Calculated properties

PBE0@PBE predicts that Zn3Bi2S2Cl8 (C2/m, monoclinic) has a computed band gap of 4.39 eV.

hybrid DFT (HSE06) gives CsRbLi2SnO4 (P-1) a computed band gap of 4.45 eV.

WC predicts that intermetallic Ru2CuAl6 (C2/m, monoclinic) (at a pressure of 10 GPa) has a computed band gap of 0.00 eV.

HSE06+D3 predicts that carbon dioxide (P42/mnm, tetragonal) has a computed band gap of 8.33 eV.

rMGGAC gives KMnCl3 (Pm-3m) (remark: doubtful: the cells may be in different spin or electronic states, so their differences needn't come from the stated change) a computed band gap of 3.90 eV.

hybrid DFT (HSE06) gives intermetallic Mn2Ni2Au (P4/mbm, tetragonal) a computed band gap of 0.00 eV.

hybrid DFT (HSE06) predicts that In5GaAs2Sb4 (Cm) (+1% biaxial strain in the (010) plane, other dimensions held) has a computed band gap of 0.00 eV.

DFT (r2SCAN) gives ordered Zn0.6Mg0.4S0.8Se0.2 (I-4m2, tetragonal) a computed band gap of 2.98 eV.

DFT (r2SCAN) gives the gold silver oxide AuAgO2 (R-3m, rhombohedral) a computed band gap of 0.00 eV.

DFT (PBEsol) predicts that the calcium nickel silicide CaNi3Si2 (P6/mmm, hexagonal) ((10-10) biaxial strain, ε_∥ = +2%, ε_⊥ = 0) has a computed band gap of 0.00 eV.

hybrid DFT (HSE06) predicts that the platinum sulfide Pt3S4 (C2/m, monoclinic) has a computed band gap of 0.00 eV.

hybrid DFT (HSE06) gives BaPb2P2O8 (R3m) a computed band gap of 4.97 eV.

DFT (PBEsol) gives intermetallic Ti5Ta (P-62m, hexagonal) a computed band gap of 0.00 eV.

hybrid DFT (HSE06) gives Pb3ZnSSe3 (Cm, monoclinic) (using the Pb3CdSSe3 cell parameters) a computed band gap of 1.22 eV.

hybrid DFT (HSE06) gives intermetallic Y4FeNi3 (I4/mmm, tetragonal) a computed band gap of 0.00 eV.

DFT (r2SCAN) predicts that the lead scandium oxide Pb2Sc2O5 (P4/mmm, tetragonal) has a computed band gap of 1.20 eV.